Crystal & Theory & Result \\
\hline
Cu Σ3(112) grain boundary (structure 2) with S at interstitial site 1 & r2SCAN (relaxing) & ΔE_seg per defect -1.10 eV; grain boundary energy per unit area 0.486 J/m^2; grain boundary excess volume 0.572 angstrom; GB resistance-area product (RA) 0.5275 fΩ m² \\
3-fold supercell of the Σ11(113) copper grain boundary with carbon segregated to interstices 1 and 3 & PET-MAD (a learned potential) & ΔE_seg per defect -0.527 eV; grain boundary energy per unit area -0.188 J/m^2; grain boundary excess volume 0.522 angstrom \\
(11-24) ruthenium grain boundary containing an interstitial carbon impurity in cavity 1 & r²SCAN & ΔE_seg per defect -1.53 eV; grain boundary energy per unit area 1.18 J/m^2; grain boundary excess volume 0.467 angstrom; GB resistance-area product (RA) 0.6282 fΩ m² \\
a Σ5 twist (100) grain boundary in Cu with its roomy atom taken out and its tight atom taken out & PET-MAD (a learned potential) & ΔE_seg per defect -0.472 eV; grain boundary energy per unit area 1.54 J/m^2; grain boundary excess volume 0.600 angstrom \\
Mo Σ5(310) grain boundary with substitutional S at the loose site in a 3-fold supercell & PET-MAD (a learned potential) & ΔE_seg per defect -1.34 eV; grain boundary excess volume 0.487 angstrom \\
(10-12) grain boundary in Ru with S substituted at the small-volume site (2× supercell) & PET-MAD (a learned potential) & ΔE_seg per defect -0.67 eV; grain boundary energy per unit area 0.426 J/m^2; grain boundary excess volume 0.378 angstrom \\
Mo Σ3(112) GB + V_Mo (tight site, 2× cell) & r²SCAN & ΔE_seg per defect -0.535 eV; grain boundary energy per unit area 2.32 J/m^2; grain boundary excess volume 0.496 angstrom; GB resistance-area product (RA) 0.8296 fΩ m² \\
Mo Σ13(320) GB (structure 2) with two C interstitials (sites 1 and 2) & PET-MAD (a learned potential, grain ang: 18, relaxed ang: 13) & ΔE_seg per defect -2.16 eV; grain boundary energy per unit area -0.0248 J/m^2; grain boundary excess volume 0.315 angstrom \\
a Σ5(310) grain boundary in Cu with C in hole 1 and C in hole 3 and O for its roomy atom, in a 2-fold cell & PET-MAD (a learned potential) & ΔE_seg per defect -0.295 eV; grain boundary energy per unit area 0.598 J/m^2; grain boundary excess volume 0.862 angstrom \\